DFT results

Calculations on Sr2CuNiO4 [I4/mmm] with r2SCAN+U yield a magnetization M of 0.1 Bohr magnetons per atom.
Calculations on CsNaO [R-3m] with vdW-DF3-opt2 yield a computed band gap of 1.3 eV.